First-principles data

With DFT-HSE06, we obtain for the (Ti_Al–Hf_Al) defect complex in AlN (charge -1, spin 3/2, about C1 symmetry, nucleus: Ti with 4 N at 2.07 to 2.18 Å, part of the defect and with the most spin) (remark: transition-metal guests' couplings missed their lab check; the ground state is unsure; the orbital term is left out, and may be large) an axial ⁴⁷Ti hyperfine coupling b (A∥ = a + 2b) of -3.76 MHz.
With PBEsol on HSE06 geometries, we obtain for the (Ti_Hf–S_O) defect complex in monoclinic HfO2 (charge -1, spin 1/2, on the O site with 3 Hf at a mean 2.08 Å, about C1 symmetry, nucleus: Ti with 5 O at 1.91 to 2.20 Å and 1 S at 2.31 Å, part of the defect and with the most spin) (remark: transition-metal guests' couplings missed their lab check; the orbital term is left out, and may be large) an axial ⁴⁷Ti hyperfine coupling b (A∥ = a + 2b) of 14.5 MHz.
With r²SCAN on HSE06 geometries, we obtain for Ti on Hf's site next to Y on Zr's site in HfZrO4 (space group Pc) (polar orthorhombic phase, Hf and Zr in alternate (001) planes, charge 0, spin 1/2, about C1 symmetry, nucleus: Ti with 7 O at 1.93 to 2.29 Å, part of the defect, 2.03 Å from the atom with the most spin) (remark: transition-metal guests' couplings missed their lab check; a lower, rearranged state exists; the orbital term is left out, and may be large; in a test radical the isotropic part was over 25% off the all-electron value) an axial ⁴⁷Ti hyperfine coupling b (A∥ = a + 2b) of -0.23 MHz.
With DD-PBE0 on HSE06 geometries, we obtain for N on O's site next to N on O's site in anatase TiO2 (space group I41/amd) (charge +1, spin 1/2, about Cs symmetry, nucleus: Ti with 4 O at 1.84 to 1.93 Å and 2 N at 1.90 to 2.23 Å, 2.23 Å from the atom with the most spin) (remark: hardly checked against measurements for such a metal; this charge is never the stable one; the orbital term is left out, and may be large) an axial ⁴⁷Ti hyperfine coupling b (A∥ = a + 2b) of 0.44 MHz.